{"compound": "HfNi3", "space_group": "P63/mmc", "system": "r2SCAN structure", "method": "HSE06 + Boltzmann transport with a constant relaxation time", "remark": "the same calculation in r2SCAN missed its lab check on Hall coefficients for a constant mean free path; the mean Hall coefficient's sign depends on the scattering that is assumed; so anisotropic that a polycrystal's value can lie far from the mean", "initial slope dρ_H/dB of the ordinary Hall resistivity for B ∥ a at 295 K (negative if electron-like) [×10⁻¹⁰ m³/C]": 18.1, "295 K low-field ordinary Hall coefficient (B along c, electrons negative, holes positive) [×10⁻¹⁰ m³/C]": 39.4, "orientation-averaged normal Hall coefficient at 295 K (low field, negative for n-type conduction) [×10⁻¹⁰ m³/C]": 25.2}
{"compound": "LaAl4", "space_group": "#139", "system": "r2SCAN-optimized geometry", "method": "r2SCAN with spin–orbit coupling + Boltzmann transport with a constant mean free path", "remark": "the same calculation in r2SCAN missed its lab check", "initial slope dρ_H/dB of the ordinary Hall resistivity for B ∥ a at 295 K (negative if electron-like) [×10⁻¹⁰ m³/C]": 2.17, "295 K low-field ordinary Hall coefficient (B along c, electrons negative, holes positive) [×10⁻¹⁰ m³/C]": 4.33, "orientation-averaged normal Hall coefficient at 295 K (low field, negative for n-type conduction) [×10⁻¹⁰ m³/C]": 2.89}
{"compound": "Zr2Al", "space_group": "#140", "system": "r2SCAN-optimized geometry", "method": "PBEsol + Boltzmann transport with a constant mean free path", "remark": "the same calculation in r2SCAN missed its lab check", "initial slope dρ_H/dB of the ordinary Hall resistivity for B ∥ a at 295 K (negative if electron-like) [×10⁻¹⁰ m³/C]": 1.11, "295 K low-field ordinary Hall coefficient (B along c, electrons negative, holes positive) [×10⁻¹⁰ m³/C]": 3.07, "orientation-averaged normal Hall coefficient at 295 K (low field, negative for n-type conduction) [×10⁻¹⁰ m³/C]": 1.76}
{"compound": "dinickel germanide", "space_group": "#194", "system": "r2SCAN-optimized geometry", "method": "r2SCAN + Boltzmann transport with a constant mean free path", "remark": "this method missed its lab check; the lattice has imaginary phonons at 295 K in one or more functionals", "initial slope dρ_H/dB of the ordinary Hall resistivity for B ∥ a at 295 K (negative if electron-like) [×10⁻¹⁰ m³/C]": 0.569, "295 K low-field ordinary Hall coefficient (B along c, electrons negative, holes positive) [×10⁻¹⁰ m³/C]": 0.901, "orientation-averaged normal Hall coefficient at 295 K (low field, negative for n-type conduction) [×10⁻¹⁰ m³/C]": 0.680}
{"compound": "BaMgSi", "space_group": "P4/nmm", "system": "r2SCAN structure", "method": "PBEsol + Boltzmann transport with a constant mean free path", "remark": "the same calculation in r2SCAN missed its lab check; the mean Hall coefficient's sign depends on the scattering that is assumed; so anisotropic that a polycrystal's value can lie far from the mean", "initial slope dρ_H/dB of the ordinary Hall resistivity for B ∥ a at 295 K (negative if electron-like) [×10⁻¹⁰ m³/C]": -37.7, "295 K low-field ordinary Hall coefficient (B along c, electrons negative, holes positive) [×10⁻¹⁰ m³/C]": 48.7, "orientation-averaged normal Hall coefficient at 295 K (low field, negative for n-type conduction) [×10⁻¹⁰ m³/C]": -8.93}
{"compound": "RbAgF3", "space_group": "#140", "system": "r2SCAN-optimized geometry", "method": "r2SCAN with spin–orbit coupling + Boltzmann transport with a constant relaxation time", "remark": "the same calculation in r2SCAN missed its lab check on Hall coefficients for a constant mean free path; the mean Hall coefficient's sign depends on the scattering that is assumed", "initial slope dρ_H/dB of the ordinary Hall resistivity for B ∥ a at 295 K (negative if electron-like) [×10⁻¹⁰ m³/C]": 1.84, "295 K low-field ordinary Hall coefficient (B along c, electrons negative, holes positive) [×10⁻¹⁰ m³/C]": 8.01, "orientation-averaged normal Hall coefficient at 295 K (low field, negative for n-type conduction) [×10⁻¹⁰ m³/C]": 3.89}
{"compound": "KAu3Sn3", "space_group": "Pmmn", "system": "r2SCAN structure, axes a < b < c", "method": "r2SCAN with spin–orbit coupling + Boltzmann transport with a constant relaxation time", "remark": "the same calculation in r2SCAN missed its lab check on Hall coefficients for a constant mean free path", "initial slope dρ_H/dB of the ordinary Hall resistivity for B ∥ a at 295 K (negative if electron-like) [×10⁻¹⁰ m³/C]": 2.85, "normal Hall coefficient at 295 K (low field along b, negative for n-type conduction) [×10⁻¹⁰ m³/C]": -0.782, "295 K low-field ordinary Hall coefficient (B along c, electrons negative, holes positive) [×10⁻¹⁰ m³/C]": -2.81, "orientation-averaged normal Hall coefficient at 295 K (low field, negative for n-type conduction) [×10⁻¹⁰ m³/C]": -0.245}
{"compound": "osmium digermanide", "space_group": "#12", "system": "crystal structure from r²SCAN, cell edges b, c, a in order of increasing length", "method": "r2SCAN with spin–orbit coupling + Boltzmann transport with a constant mean free path", "remark": "the same calculation in r2SCAN missed its lab check; its Fermi surface is small, so slight doping could change this greatly; it has a gap, or nearly one, in some functional, so may be no metal; a component's sign depends on the scattering that is assumed; so anisotropic that a polycrystal's value can lie far from the mean", "orientation-averaged normal Hall coefficient at 295 K (low field, negative for n-type conduction) [×10⁻¹⁰ m³/C]": 12.0}
{"compound": "LuNiBC", "space_group": "P4/nmm", "system": "r2SCAN structure", "method": "LAK + Boltzmann transport with a constant mean free path", "remark": "the same calculation in r2SCAN missed its lab check; a component's sign depends on the scattering that is assumed", "initial slope dρ_H/dB of the ordinary Hall resistivity for B ∥ a at 295 K (negative if electron-like) [×10⁻¹⁰ m³/C]": -7.49, "295 K low-field ordinary Hall coefficient (B along c, electrons negative, holes positive) [×10⁻¹⁰ m³/C]": 2.45, "orientation-averaged normal Hall coefficient at 295 K (low field, negative for n-type conduction) [×10⁻¹⁰ m³/C]": -4.18}
{"compound": "Pt2Si3", "space_group": "#194", "system": "r2SCAN-optimized geometry", "method": "PBEsol + Boltzmann transport with a constant mean free path", "remark": "the same calculation in r2SCAN missed its lab check", "initial slope dρ_H/dB of the ordinary Hall resistivity for B ∥ a at 295 K (negative if electron-like) [×10⁻¹⁰ m³/C]": 2.27, "295 K low-field ordinary Hall coefficient (B along c, electrons negative, holes positive) [×10⁻¹⁰ m³/C]": 0.205, "orientation-averaged normal Hall coefficient at 295 K (low field, negative for n-type conduction) [×10⁻¹⁰ m³/C]": 1.58}
{"compound": "B2 LuMg", "space_group": "#221", "system": "r2SCAN-optimized geometry", "method": "r2SCAN with spin–orbit coupling + Boltzmann transport with a constant mean free path", "remark": "the same calculation in r2SCAN missed its lab check; the mean Hall coefficient's sign depends on the scattering that is assumed", "initial slope dρ_H/dB of the ordinary Hall resistivity at 295 K (negative if electron-like) [×10⁻¹⁰ m³/C]": 0.088}
{"compound": "LiPd2Sn", "space_group": "Fm-3m", "method": "r2SCAN + Boltzmann transport with electron-phonon scattering", "remark": "this method missed its lab check on Hall coefficients for a constant mean free path; the lattice has imaginary phonons at 295 K in one or more functionals; the phonons aren't converged", "initial slope dρ_H/dB of the ordinary Hall resistivity at 295 K (negative if electron-like) [×10⁻¹⁰ m³/C]": 0.559, "295 K carrier Hall mobility (phonon scattering only) [cm²/Vs]": 6.2}
{"compound": "Sc3OsC4", "space_group": "#71", "system": "r2SCAN-optimized geometry with lattice parameters a < b < c", "method": "LAK + Boltzmann transport with a constant mean free path", "remark": "the same calculation in r2SCAN missed its lab check; the mean Hall coefficient's sign depends on the scattering that is assumed; so anisotropic that a polycrystal's value can lie far from the mean", "initial slope dρ_H/dB of the ordinary Hall resistivity for B ∥ a at 295 K (negative if electron-like) [×10⁻¹⁰ m³/C]": -1.78, "normal Hall coefficient at 295 K (low field along b, negative for n-type conduction) [×10⁻¹⁰ m³/C]": 3.11, "295 K low-field ordinary Hall coefficient (B along c, electrons negative, holes positive) [×10⁻¹⁰ m³/C]": -2.47, "orientation-averaged normal Hall coefficient at 295 K (low field, negative for n-type conduction) [×10⁻¹⁰ m³/C]": -0.382}
{"compound": "La3HfBi5", "space_group": "#193", "system": "r2SCAN-optimized geometry", "method": "HSE06 + Boltzmann transport with a constant relaxation time", "remark": "the same calculation in r2SCAN missed its lab check on Hall coefficients for a constant mean free path; without dispersion, so weakly bound layers or chains may lie too far apart; so anisotropic that a polycrystal's value can lie far from the mean", "initial slope dρ_H/dB of the ordinary Hall resistivity for B ∥ a at 295 K (negative if electron-like) [×10⁻¹⁰ m³/C]": 11.2, "295 K low-field ordinary Hall coefficient (B along c, electrons negative, holes positive) [×10⁻¹⁰ m³/C]": -2.95, "orientation-averaged normal Hall coefficient at 295 K (low field, negative for n-type conduction) [×10⁻¹⁰ m³/C]": 6.49}
{"compound": "hexagonal palladium silicide", "system": "r2SCAN-optimized geometry", "method": "r2SCAN with spin–orbit coupling + Boltzmann transport with a constant relaxation time", "remark": "the same calculation in r2SCAN missed its lab check on Hall coefficients for a constant mean free path; the mean Hall coefficient's sign depends on the scattering that is assumed", "initial slope dρ_H/dB of the ordinary Hall resistivity for B ∥ a at 295 K (negative if electron-like) [×10⁻¹⁰ m³/C]": 2.35, "295 K low-field ordinary Hall coefficient (B along c, electrons negative, holes positive) [×10⁻¹⁰ m³/C]": -7.35, "orientation-averaged normal Hall coefficient at 295 K (low field, negative for n-type conduction) [×10⁻¹⁰ m³/C]": -0.883}
{"compound": "Li2La2Ge3", "space_group": "#63", "system": "r2SCAN-relaxed structure, a < c < b", "method": "r2SCAN with spin–orbit coupling + Boltzmann transport with a constant relaxation time", "remark": "the same calculation in r2SCAN missed its lab check on Hall coefficients for a constant mean free path; a component's sign depends on the scattering that is assumed; so anisotropic that a polycrystal's value can lie far from the mean", "initial slope dρ_H/dB of the ordinary Hall resistivity for B ∥ a at 295 K (negative if electron-like) [×10⁻¹⁰ m³/C]": 2.43, "normal Hall coefficient at 295 K (low field along b, negative for n-type conduction) [×10⁻¹⁰ m³/C]": 30.3, "295 K low-field ordinary Hall coefficient (B along c, electrons negative, holes positive) [×10⁻¹⁰ m³/C]": 60.1, "orientation-averaged normal Hall coefficient at 295 K (low field, negative for n-type conduction) [×10⁻¹⁰ m³/C]": 30.9}